Computed values

antifluorite sodium selenide(110) surface (space group Fm-3m) (film 9.7 angstroms in thickness) was studied in PBE, where its mean NN distance equals 2.893 Å, its slab thickness d between the centres of the outermost atoms equals 7.103 Å and its shortest interatomic contact equals 2.876 Å.
An ultrathin sheet of Mo₃SeS₅ was studied in PBEsol (remark: doubtful: it includes the strain energy of another functional's geometry), where its mixing energy relative to isostructural MoS₂ and MoSe₂ sheets equals -0.308 meV atom⁻¹.
Within PW91, a neutral P vacancy (next to 1 Al and 3 In) in CuPt-ordered InAlP2 (space group R3m) (28-atom cell, from the pure elements) (remark: doubtful: it includes the strain energy of another functional's geometry) is found to have an E_f of 2.23 eV.
A (11-20) thin film of GaAlPSb (ca. 8 Å thick, in the ordered crystal's own setting) was studied in r2SCAN, where its ionization potential equals 5.31 eV.
Within PBE+D3(BJ), C-site S in Si₂CGe (space group P3m1) (on 1 of 9 sublattice sites) (remark: doubtful: it includes the strain energy of another functional's geometry) is found to have an energy of substitution of -0.68 eV.
Si-site B (next to 4 N) in melilite-type La₂Si₃N₄O₃ (doped with 8.33% boron) was studied in WC, where its total magnetization of the cell equals 1 Bohr magnetons and its largest local magnetic moment (spin contribution) equals 0.125 Bohr magnetons.
Within LDA, a sheet of Ga6SeS5 (remark: doubtful) is found to have an EA of 3.66 eV.
Within revPBE, AuCuSn₈(100) surface (space group C222) (film 6.7 angstroms in thickness) (remark: doubtful: it includes the strain energy of another functional's geometry) is found to have a surface energy per unit area of 0.37 J/m².
Within PET-OMAD-S (machine-learned potential), the (11-20) surface of delta-WN (space group P-6m2) (4.3 Å film) is found to have a surface energy per unit area of 2.23 J/m².
Within PBE, Se substituting for P (site 2 of 4) in InGa3P4 (space group R3m) (1 in 16) is found to have an a-axis lattice constant of 4.008 Å, a c lattice constant of 39.09 Å, an average bond length at the dopant site (4 nearest neighbors) of 2.589 Å and a ΔV/V (per-atom volumes) of 1.999 %.
N-site C (site 2 of 2) in YSc₂N₃ (space group C2/c) (doped with 5.56% carbon) was studied in r2SCAN, where its a-axis lattice constant equals 5.702 Å, its unit cell dimension b equals 9.903 Å, its c lattice constant equals 5.688 Å, its average bond length at the dopant site (6 nearest neighbors) equals 2.353 Å and its ΔV/V (per-atom volumes) equals 0.612 %.
A neutral Se vacancy in a sheet of ordered AlSe₀.₅S₀.₅ (36-atom cell, chemical potentials of the pure elements) was studied in LDA (remark: doubtful: it includes the strain energy of another functional's geometry), where its E_f equals 2.79 eV.